With HSE06 ΔSCF on r²SCAN+rVV10 geometries, we obtain for a surface Hf atom (bonded to 6 O, and to F of the adsorbate; 1.1 Å below the adsorbate-free surface's top heavy atom) beside intact adsorbed HF on HfO2(001) (monoclinic, hydroxylated, bridging OH at 7.6 nm⁻²) (coverage 0.95 per nm²) (remark: its lab check passed, but had no case like this; its calibration, in a metal, may not carry over; at best metastable, as a reacted form is lower; less sure for a transition metal in a compound) a Hf 4f7/2 core-level binding energy (CLBE, from the surface's pre-adsorption vacuum level, aligned to one measured peak) of 21.63 eV.